[r2SCAN] Rh-Pt-Ga compound Rh₅PtGa₆ (Immm): L* value = 73, a* value = 3, b* = 0.00, chroma (C*ab) = 3
[HSE06] Cu2MgS2 (P-3m1): calculated Eg = 2.1 eV
[r2SCAN] Hf-Ni-Zn compound HfNiZn₅ (P4/mmm): average Bader charge of Hf = 1.41 e, average Bader charge of Ni = -0.56 e, average Bader charge of Zn = -0.17 e
[r2SCAN+rVV10] Rb3Ge2Br5Cl2 (I4/mmm): V/N = 33 Å^3/atom
[r2SCAN + SOC] SnCs₂As₂Se₉ (P2₁): spin-splitting energy ΔE (VB) = 0.00 meV, conduction-electron spin splitting = 0.00 meV
[HSE06] Tb₂OSeF₂ (P6₃/m) (remark: 4f levels left out): calculated minimum direct band gap = 3.83 eV
[HSE06] Fr3Cu2Cl8 (C2/m): calculated Eg = 0.0 eV
[r2SCAN] MgPt₅Ge (magnesium platinum germanide) (P4/mmm): shear modulus of elasticity = 78.6 GPa, modulus of elasticity = 209 GPa, Poisson ratio = 0.33, crystallographic density Dx = 16.1 g/cm³, bulk modulus −V(∂P/∂V) = 201 GPa, Ranganathan–Ostoja-Starzewski anisotropy index = 0.37
[r2SCAN] La-Cu-Zn compound La₃Cu₂Zn₉ (Immm): unscreened Drude plasma energy = 3.16 eV, minimum unscreened plasma energy over polarizations = 2.80 eV, energy of the lowest plasmon mode = 12.64 eV, −ε′/ε″ (633 nm) = 0.44, percentage of solar radiation absorbed by an opaque slab = 33 %, visible transmittance T_vis at a film thickness of 10 nm = 23 %
[r2SCAN] La₆MoO₁₂ (lanthanum molybdenum oxide) (R-3): electron occupation of the 5d subshell per lanthanum atom = 1.1, barycentre of the filled part of the La 5d band referenced to the valence band edge Ev = -1.83 eV, electron occupation of the 4f subshell per lanthanum atom = 0.2, barycentre of the filled part of the La 4f band referenced to the valence band edge Ev = -0.88 eV, electron occupation of the 4d subshell per molybdenum atom = 3.3, barycentre of the filled part of the Mo 4d band referenced to the valence band edge Ev = -3.91 eV
[r2SCAN] Pb2P3O10 (Cm): N(EF) = 0.32 per eV per atom
[r2SCAN] Ca-Au-In compound CaAu₈In₂ (C2/m): L* value = 90, a* value = -1, b* = 4, chroma (C*ab) = 4
[r2SCAN] La-Au-Ga-Al compound LaAu₂GaAl (P4/nmm): unscreened plasma frequency = 4.87 eV, vF,rms = 5.83 ×10⁵ m/s, resistivity–mean free path product (ρλ) = 12.9 ×10⁻¹⁶ Ω m², minimum plasma energy ħω_p = 3.19 eV, ħω_p (max) = 5.53 eV, best-axis ρλ = 10.4 ×10⁻¹⁶ Ω m²
[r2SCAN] Pd-Pt-Ga compound Pd₂PtGa (Fmmm): stiffness coefficient c44 = 46.6 GPa, stiffness coefficient c55 = 52.5 GPa, stiffness coefficient c66 = 80.7 GPa
[r2SCAN+rVV10] InW₃Te₃ (indium tungsten telluride) (P6₃/m): heat of formation = -0.1 eV per atom
[r2SCAN+rVV10] La₄Sr₂P₃O₂ (I4/mmm): optical reflectivity R at 450 nm = 31 %, optical reflectivity R at 550 nm = 23 %, optical reflectivity R at 633 nm = 23 %, optical reflectivity R at 650 nm = 23 %